Calculated properties

A surface Hf atom (bonded to 7 O, and to Cl of the adsorbate; 3.6 Å below the adsorbate-free surface's top heavy atom) beside intact adsorbed WCl6 on non-crystalline HfO2 carrying 6.7 OH per nm² of surface (adsorption density 0.84 nm⁻²) was studied in HSE06 ΔSCF on r2SCAN+rVV10 geometries (remark: its lab check passed, but had no case like this; one small patch, and a learned potential made the glass; at best metastable, as a reacted form is lower; a bond of the surface opens; less sure for a transition metal in a compound), where its hafnium 4f7/2 core-electron binding energy shift (ΔCEBE) from the same level in the substrate equals 0.46 eV.